First-principles data

Q: What does B3LYP-D4/C-PCM give for the aqueous cleavage of the Si-O bond of Si(OH)3-OGe(OH)3 (a cluster model of SiGe's oxide) by OH⁻ with N(CH3)4⁺ (1 M pre-complexed etchant, +3 explicit H2O, associative route) (remark: this method missed its lab check)?
A: The Gibbs free energy increase at 25 °C between the two points that define the ωB97M-V barrier is 64.9 kJ mol⁻¹.

Q: What does ωB97M-V/C-PCM//B3LYP-D4 give for Si–N bond cleavage by aqueous H₂PO₄⁻ in the silicon nitride cluster model Si(NH₂)₂(OH)-N(SiH₃)₂ (associative pathway, 3 additional explicit waters, etchant concentration 1 mol/L) (remark: this method missed its lab check)?
A: The relative free energy ΔG of the adduct INT3 at 25 °C with the separated reactants as reference is 25.6 kJ mol⁻¹, the ΔG_TS4 relative to the sum of the isolated reactants (Si-N scission, T = 25 °C) is 30.5 kJ mol⁻¹ and the product-complex free energy at 25 °C, referenced to the free reactants is -0.2 kJ mol⁻¹.

Task: estimate the RPBE result for a Si dangling bond (backed by three Si, a centre of the Pb family) near the interface of SiO₂ on strained Si₀.₇₅Ge₀.₂₅(110), lattice-matched in-plane to Si (0.9 Å into the Si0.75Ge0.25 from interface 1, total charge 0, reaction: Si• + NH3 → Si-NH2 + H) (remark: one path at one site in one model; the bonds that change differ from those named; the released atom ends up bonded, not free; the products have a lower arrangement; not checked against measurements).
Answer: EFS relative to neutral DB + NH₃(g) 1.17 eV

Q: What does harmonic transition-state theory on rev-vdW-DF2 give for the splitting of surface-bound CHOH into surface-bound COH and one hydrogen adatom on the molybdenum/silicon-terminated (110) face of tetragonal MoSi₂ (remark: this method missed its lab check on barriers)?
A: The log10 of the forward rate constant in s⁻¹ at 200 °C is 11.4, the log10 of the forward rate constant in s⁻¹ at 300 °C is 11.8, the log10 of the forward rate constant in s⁻¹ at 400 °C is 12.1 and the log₁₀(k_−1/s⁻¹), reverse step, per site with θ = 1 for each reacting adsorbate, T = 300 °C is 6.3.

Q: What does DD-PBE0 on HSE06 geometries give for Fe on Ga's site next to Li on Ga's site in β-Ga2O3 (C2/m) (charge 0, spin 5/2, on the Ga site with 4 O at a mean 1.84 Å and the Ga site with 6 O at a mean 2.00 Å, about C1 symmetry)?
A: The spin population summed over all Fe atoms is 3.58 electrons, the spin population summed over all Ga atoms is 0.02 electrons, the spin population summed over all Li atoms is 0.00 electrons and the spin population summed over all O atoms is 1.41 electrons.

Q: What does r2SCAN with half a core hole give for an O atom (of a hydroxyl; neighbours Zn at 2.14 Å (which has 5 O), In at 2.17 Å (6 O), In at 2.22 Å (6 O); H at 0.980 Å; 0.98 Å from the defect) at interstitial H (charge +1; as a hydroxyl; nearest metals In at 2.6 Å, In at 2.6 Å, Zn at 2.7 Å, Zn at 2.8 Å and Zn at 3.0 Å) in amorphous In-Zn oxide (In:Zn = 2:1) (1 eV broadening, energy scale calibrated to ZnO's measured peak) (remark: such values missed their lab check; a learned potential made the glass; includes a lasting rearrangement of the glass)?
A: The O K-edge absorption onset at a cross section of 0.25 Mb is 533.63 eV, the O K-edge XAS centroid (528–548 eV) is 539.89 eV, the O K-edge XANES peak energy (peak 1 of 2) is 538.1 eV and the O K-edge NEXAFS peak energy (2nd peak out of 2) is 541.4 eV.

Task: estimate the hybrid DFT (HSE06) result for an O vacancy with added H near the interface of amorphous Hf0.5Zr0.5O2 on amorphous SiO2 (0.3 Å into the amorphous Hf0.5Zr0.5O2 from interface 1) (remark: one site in one model; shallow levels aren't counted; the passivant doesn't stay bonded at the defect; includes a wider rearrangement of the stack; its depth differs with its charge).
Answer: stable charge state at the a-Hf₀.₅Zr₀.₅O₂ VBM 3 e and q(EF = E_CBM), a-Hf₀.₅Zr₀.₅O₂ -1 e

Task: estimate the r2SCAN+rVV10 result for Pb/Ta(110) (single adatom).
Answer: nearest-neighbour distance to Ta at the preferred adsorption site 2.97 Å, zad − z_top(clean) at the lowest-energy site 2.45 Å, Bader charge at the most stable site -0.12 e and unsigned Hirshfeld spin moment of the adatom in its ground-state adsorption site 0.00 Bohr magnetons

Task: estimate the RPBE//r2SCAN+rVV10 result for H-adsorbed β-Si₃N₄(0001) (rearranged, initially bare, 2.7 atoms/nm²) (A = 1.50 nm² per surface cell).
Answer: E_vac(modified) − E_vac(unmodified), each relative to the potential deep in the slab -0.64 eV

Q: What does ωB97M-V/SMD//B3LYP-D4 give for the intermediate of the In(OH)₂(H₂O)-NH₂ + HCl reaction (InN cluster model, In–N cleavage, in water) (3 further explicit waters, etchant at 1 mol/L, its parts already together, a path on which the metal first binds the new group; at this point: with the bond whole and a new group other than water on the metal)?
A: The Wiberg bond order (WBO) of the new indium–chlorine bond is 0.61.

Q: What does DFT (r2SCAN) give for an O atom (bonded to 3 In and 1 Zn; 3.87 Å from the defect) at interstitial H (charge -1; as H on metal; nearest metals In at 1.8 Å, In at 2.1 Å, Zn at 3.0 Å, In at 3.1 Å and In at 3.4 Å) in amorphous In-Ga-Zn-O (In:Ga:Zn = 4:1:1) (remark: such values missed their lab check; a learned potential made the glass; usually not the lowest form at this charge)?
A: The nuclear quadrupole coupling constant C_Q of ¹⁷O is 2.57 MHz and the asymmetry parameter of the nuclear quadrupole interaction is 0.44.

Task: estimate the HSE06-D3(BJ)//r2SCAN+rVV10 result for the ligand transfer Cl* + Zn(C2H5)2 → C2H5* + ZnCl(C2H5), which hands C2H5 to a top La atom (originally bonded to 8 Cl) on LaCl3(10-10) (1.96 nm² cell) (remark: r2SCAN+rVV10 missed its lab check on barriers; a lower path may exist).
Answer: reaction barrier with respect to the adsorbed reactant 1.24 eV, transition-state energy vs. reactants at infinite separation 0.29 eV, energy barrier of the back reaction from the adsorbed products 0.36 eV and Ea,overall (largest rise from any state to a later one, incl. desorption) 1.97 eV

Q: What does HSE06 (relaxed in HSE06) give for V_OH defect (one H inside an O vacancy) in a-Ga-Sn-Zn-O with Ga:Sn:Zn = 1:2:4 (remark: a learned potential made the glass; not checked against measurements; leaves out levels buried in the valence band; some of its traps are shallow in r2SCAN, and may ionise in a larger cell)?
A: The SD over sites of the filled KS defect level, q = -1 is 0.22 eV.

Task: estimate the r2SCAN-D4/SMD//B3LYP-D4 result for Al–N bond cleavage in AlCl₂(H₂O)-NHAl(OH)₂(H₂O) (a cluster model of AlN) by HCl in aqueous solution (explicit solvation by 3 extra waters, 1 molar etchant in preassociated form, bond from metal to entering group formed first) (remark: this method missed its lab check; a structure keeps a stray imaginary mode; includes the metal's uptake of water; the metal may hold too few waters; forms with a further bridge, which can be much lower, were left out).
Answer: Gibbs free energy of the reactant complex relative to the separated reactants at 25 °C -39.8 kJ mol⁻¹

Q: What does DFT-PBEsol give for the solute Al on the (111) surface of Ir (Fm-3m) (unreconstructed, with the B step (close-packed, with a triangular microfacet), on the vicinal (332) surface with terraces 12.5 Å wide, one Al per 8.1 Å of step, with Al in place of a top-layer Ir atom in the terrace's middle) (remark: converged only to about 0.04 eV)?
A: The work function minus that of the bare surface is -0.10 eV.

Q: What does PBEsol on HSE06 geometries give for the (Hᵢ–Y(Zr)) defect complex in monoclinic zirconium dioxide (charge -1, spin 1/2, about C1 symmetry, nucleus: Zr with 7 O at 2.08 to 2.26 Å, 3.24 Å from the atom with the most spin) (remark: not checked against measurements; this charge is never the stable one)?
A: The ⁹¹Zr quadrupole coupling constant CQ is -14.2 MHz.

Q: What does rev-vdW-DF2 give for H₂ on the N(CH₃)₂-modified Al₃Ti(110) slab (aluminum termination, initial N(CH₃)₂ surface density 3.6 per nm²) (lateral cell area: 1.4 nm²)?
A: The net charge of the adsorbed species by Bader analysis is -0.01 e, the work function change upon adsorption, ΔΦ is 0.00 eV and the maximum harmonic vibrational wavenumber of the adsorbate is 4244 cm-1.

Task: estimate the harmonic transition-state theory on r2SCAN+rVV10//rev-vdW-DF2 result for RuCl₂(CO)₃* + AlH₃* → RuCl(CO)₃* + AlH₃Cl* on Ru(0001) (remark: the same calculation in rev-vdW-DF2 missed its lab check on barriers; a ligand is bound by another atom than usual; the saddle has no imaginary mode on a rigid slab; the saddle is mainly another motion than the bond's breaking).
Answer: log₁₀(k_−1/s⁻¹), reverse step, per site with θ = 1 for each reacting adsorbate, T = 300 °C -1.4

Task: estimate the HISS result for O-deficient site (V_O) with 2 H added, close to the a-HfO₂/a-SiO₂ interface (2.7 Å from interface 1 on the amorphous HfO₂ side) (remark: one site in one model; includes a wider rearrangement of the stack; a lower structure may be missing; the passivant doesn't stay bonded at the defect; not checked against measurements).
Answer: binding energy against dissociation into 2 free H atoms (positive = bound), at EF = EV of amorphous HfO₂ 11.23 eV

Q: What does hybrid DFT (HSE06) give for V(O) in rutile titania (#136) (charge 0, spin 1, about C1 symmetry, nucleus: O with 3 Ti at 1.75 to 2.03 Å, 7.2 Å from the atom with the most spin)?
A: The p-projected spin magnetization within the atom's PAW sphere is -0.009 electrons.

Task: estimate the DFT (r2SCAN) result for Sn at the Σ7 (321)[-111] symmetric tilt grain boundary in fcc Rh (substituting for Rh, 1.23 solute atoms per nm²).
Answer: shortest tin-rhodium distance 2.55 Å, net Bader charge of the Sn solute atom 0.89 e and expansion normal to the boundary relative to the clean boundary 0.06 Å

Q: What does ωB97X-D3(BJ) give for the gas-phase abstraction Al(CH3CH(CH3)O)(CH3)2 + H → Al(CH3C(CH3)O)(CH3)2 + H2?
A: The entropy change of the reaction at 298 K and 1 bar is 22.0 J/(mol K) and the zero-point energy difference (products minus reactants) is -10.3 kJ mol⁻¹.

Q: What does rev-vdW-DF2 give for Al(CH3)3 adsorbed on Al-terminated γ-TiAl(110) precovered with 17.5 F per nm² (1.37 nm² cell) (remark: this method missed its lab check on clean surfaces; the surface itself rearranges; an adsorbed state may be short-lived; the layer has a lower arrangement that the search missed; the search may have missed a lower arrangement of the layer; may include a further rebuilding of the surface; it binds differently on the clean surface)?
A: The ΔΔE_ads vs. clean surface (positive = weaker binding) is 0.19 eV.

Task: estimate the RPBE//r2SCAN+rVV10 result for the reaction NH3 → NH2* + H* (dissociative adsorption) on bare Ni(111) (0.83 nm² cell) (remark: r2SCAN+rVV10 missed its lab check on barriers).
Answer: activation energy with respect to the adsorbed reactant 1.47 eV, saddle-point energy relative to the separated reactants 1.02 eV and reverse reaction barrier 1.17 eV

Task: estimate the r2SCAN+rVV10 result for an As DB (backed by 2 Ga) near the Al₂O₃/GaAs(001) interface (As-terminated GaAs) (0.7 Å into the GaAs from interface 1, the upper As-terminated (001) face of GaAs against Al2O3, total charge 0, reaction: among the atoms of As-H + H2O, a step that breaks As-H and O-H and forms As-As, Al-O and H-H) (remark: one path at one site in one model; a more direct path may be much lower; not checked against measurements).
Answer: energy of the activated complex (ref. charge-neutral passivated site alone and free H₂O) -0.32 eV

Q: What does RPBE at r2SCAN's lattice give for the (Si(C)–S(C)) defect complex in 4H-silicon carbide (4H polytype, charge +2, C1 symmetry, local vibrational mode: the 2nd highest of 3, in a phonon gap) (remark: its lab check passed, but had no case like this)?
A: The wave number within the harmonic approximation is 672 cm-1.

Task: estimate the transition-state theory with Eckart tunneling on CCSD(T)//ωB97X-D3(BJ) result for the protonolysis reaction In(CH₃)(NH₂)₂(g) + NH₃(g) → In(NH₂)₃(g) + CH₄(g) (remark: the same calculation in ωB97M-V missed its lab check on rates; its basis overbinds saddles with such heavy atoms, so the barrier is probably too low).
Answer: decadic logarithm of the reaction rate constant in cm³ per molecule per second at 100 °C in the high-pressure limit -27.2, decadic logarithm of the reaction rate constant in cm³ per molecule per second at 200 °C in the high-pressure limit -24.5, decadic logarithm of the reaction rate constant in cm³ per molecule per second at 300 °C in the high-pressure limit -22.6 and decadic logarithm of the reaction rate constant in cm³ per molecule per second at 400 °C in the high-pressure limit -21.2

Q: What does r2SCAN on HSE06 geometries give for the (Te(Si)–Te(Si)) defect complex in diamond cubic silicon (#227) (charge +1, spin 1/2, about C3v symmetry, nucleus: Si with 4 Si at 2.35 to 2.36 Å, 4.49 Å from the atom with the most spin, mean of 3 alike) (remark: probably depends on the cell's size; the isotropic part lacks core polarization)?
A: The A_iso(²⁹Si) is -18.4 MHz and the ²⁹Si anisotropic hyperfine parameter b (with A∥ = a + 2b) is -0.28 MHz.

Q: What does DFT (r2SCAN) give for Ge segregant at the Ti-terminated Cu(111)/TiN(111) coincidence interface (Cu-site substitutional solute 1.1 Å off the interface plane, 1 solute per 0.66 nm², 4:3 surface-cell ratio, 30° in-plane rotation, TiN under -2.4% and -2.4% strain) (remark: not checked against measurements; an idealized interface, with no sites tried inside the TiN)?
A: The E_seg relative to a substitutional site in bulk Cu (negative if bound) is -0.57 eV.

Task: estimate the DFT (r2SCAN) result for an O atom (bonded to 2 In and 1 Ga; 2.68 Å from the defect) at interstitial H (charge -1; as H on metal; nearest metals Ga at 1.5 Å, Ga at 1.7 Å, Ga at 2.9 Å, In at 3.0 Å and In at 3.3 Å) in amorphous In-Ga-O with In:Ga = 1:1 (remark: not checked against measurements; a learned potential made the glass; usually not the lowest form at this charge; without the cell's charged background, about 0.2 eV higher per unit of positive charge; with the core hole its sign may differ).
Answer: O 1s binding energy shift without final-state effects, relative to the O average in the defect-free film -0.84 eV and O 1s binding energy shift without final-state effects, relative to the same atom in the absence of the defect 0.01 eV

Task: estimate the ωB97X-D3(BJ) result for the Sc(CH₃O)₂Cl···CH₃OH precursor complex on the gas-phase protolysis pathway to Sc(CH₃O)₃ + HCl (total electron spin 0).
Answer: separation of the hydrogen and chlorine atoms between which the reaction forms a bond 2.69 Å and hydrogen-chlorine bond order from Mayer analysis for the bond that the reaction forms 0.03

Q: What does RPBE//r2SCAN+rVV10 give for the reaction Ni(Me2amd)* + Cl* → NiCl(Me2amd)(g) (Me2amd = N,N'-dimethylacetamidinate) at the added Ni atom (originally bonded to 4 Cl) on NiCl₂(101̄4) surface with one added formula unit of NiCl₂ (A = 1.44 nm² per surface cell) (remark: not checked against measurements)?
A: The desorption energy of the etching product is 0.34 eV.